Calculated properties

Task: estimate the LDA result for 9R-BaGeO3 (space group R-3m).
Answer: CBM effective mass 0.32 m_0

Task: estimate the GLLB-SC result for β-TaNO (space group #14) (-3.6% [001] uniaxial strain).
Answer: CBM effective mass 1.03 m_0

Q: What does PBEsol give for Si2GeO6 (space group #21) (+0.75% biaxial strain parallel to (001))?
A: The CBM effective mass is 0.54 m_0.

Q: What does PBEsol give for InGa4P3As2 (space group #160) (-2% biaxial strain parallel to (10-10))?
A: The CBM effective mass is 0.18 m_0.

Task: estimate the TASK result for Ge3SiO8 (space group Cmmm) (+1% biaxial strain in the (001) plane).
Answer: CBM effective mass 0.34 m_0

Task: estimate the PBEsol result for InGa2AlO6 (space group #146) (sheared by +3.38% between the [0001] and [11-20] axes).
Answer: CBM effective mass 0.24 m_0

Task: estimate the PBE result for Y4InN5 (space group R-3m).
Answer: CBM effective mass 0.32 m_0

Task: estimate the GFN1-xTB (tight binding) result for MoW3S8 (space group #44) (biaxially strained by +1.6% in the (001) plane, cell otherwise fixed).
Answer: CBM effective mass 0.77 m_0

Task: estimate the LAK result for Sr2OI2 (space group #65).
Answer: CBM effective mass 0.65 m_0

Task: estimate the optB86b-vdW result for Y3AlN4 (space group #6).
Answer: CBM effective mass 0.34 m_0

Task: estimate the LDA result for Au2In2SSe3 (space group #5).
Answer: CBM effective mass 0.28 m_0

Q: What does PBEsol give for ScGaO3 (space group #161)?
A: The CBM effective mass is 0.48 m_0.

Task: estimate the LDA+U result for CrMoO6 (space group #6) (remark: doubtful).
Answer: CBM effective mass 1.38 m_0

Q: What does LDA give for Pb2TiSnO6 (space group #25) (+1.5% biaxial strain parallel to (001))?
A: The CBM effective mass is 0.63 m_0.

Q: What does PBE+D3(BJ) give for AlB3N4 (space group Imm2) (at 2 GPa)?
A: The CBM effective mass is 0.55 m_0.

Q: What does PBE give for YScInN3 (space group I4mm) (+4.5% biaxial strain in the (110) plane, other dimensions held)?
A: The CBM effective mass is 0.13 m_0.